Computed values

Calculations on interstitial Si near the interface of HfO2/SiO2 on Si(001) (2.5 Å into the amorphous HfO2 from interface 2, the first interface of SiO2 with HfO2, bonded to 1 Hf + 3 O at charge +2, bonded to 1 Hf + 3 O at charge 0) with HSE06 (remark: one site in one model; one charge is only metastable; the glass itself may hold the carrier; includes a wider rearrangement of the stack; not converged with the cell's size; this method missed its lab check) yield a transition level above valence band of Si (+2/+1) of 1.63 eV, a transition level below conduction band of Si (+2/+1) of -0.50 eV, a transition level above valence band of amorphous SiO2 (+2/+1) of 5.13 eV, a transition level below conduction band of amorphous SiO2 (+2/+1) of 2.34 eV, a transition level above valence band of amorphous HfO2 (+2/+1) of 4.82 eV and a transition level below conduction band of amorphous HfO2 (+2/+1) of 0.74 eV.